Simulation summary

Within HSEsol, FeNi$_4$Ge$_3$ (space group P4/mmm) is found to have a magnetic moment of 0.6 μB per atom. Within DFT-PBEsol, Ba2MnZn2As2O2 (space group I4/mmm) (+0.5% biaxial strain in the (001) plane) is found to have a magnetic moment of 0.5 μB per atom. FeRu$_2$Al (space group R$\bar{3}$m) was studied in AM05, where its magnetic moment equals 0.0 μB per atom. VWO$_5$ (space group Amm2) (at the lattice parameters of RuWO$_5$) was studied in SCAN, where its magnetic moment equals 0.1 μB per atom. NaMoTl$_2$F$_6$ (space group Fm$\bar{3}$m) (under biaxial strain of +1% in the (111) plane) was studied in DFT (LDA), where its magnetic moment equals 0.3 μB per atom. MgTaCo2 (space group P4/mmm) (+1.6% biaxial strain in the (001) plane, other dimensions held) was studied in HISS, where its magnetic moment equals 0.6 μB per atom. Within DFT-PBEsol, Ba$_2$RuInO$_6$ (space group Fm$\bar{3}$m) (under biaxial strain of +1.5% in the (111) plane) (remark: not the ground state) is found to have a magnetic moment of 0.3 μB per atom. Fe$_6$SnGe (space group P4/mmm) (at the lattice parameters of Fe$_6$GaGe) was studied in DFT (r2SCAN), where its magnetic moment equals 1.9 μB per atom.